Computed values

Q: What does r²SCAN+rVV10 shifted to the HSE06 gap give for Cs<sub>2</sub>Cu<sub>2</sub>HgCl<sub>6</sub> in C2/m?
A: The refractive index at 589 nm (along b) is 2.14, the refractive index at 589 nm (at 11° from a) is 2.18 and the refractive index at 589 nm (at 42° from c) is 2.24.

Q: What does r2SCAN give for Na<sub>3</sub>RuO<sub>4</sub> in C2/m?
A: The elastic constant (C11) is 148 GPa, the elastic constant (C12) is 47.8 GPa, the elastic constant (C13) is 36.9 GPa, the elastic constant (C22) is 149 GPa, the elastic constant (C23) is 32.3 GPa and the elastic constant (C33) is 148 GPa.